Calculated properties

1. α-cristobalite SiO<sub>2</sub>(101) slab with 4.9 single Si–OH groups per square nanometer of surface, reaction O-H* + Ti(C5Me5)(OMe)3 → O-Ti(OMe)3* + C5Me5H (first ligand exchange), cell area 1.63 nm²: HSE06-D3(BJ)//r2SCAN+rVV10 (remark: not checked against measurements) adsorption energy before reaction (negative if bound) -1.39 eV, reaction energy (from the separated reactants to the separated products) -0.82 eV, reaction energy (from the separated reactants to the separated products, at the best site found) -0.87 eV, reaction energy (from the separated reactants to the adsorbed products, before desorption) -0.82 eV, desorption energy of the gaseous product -0.01 eV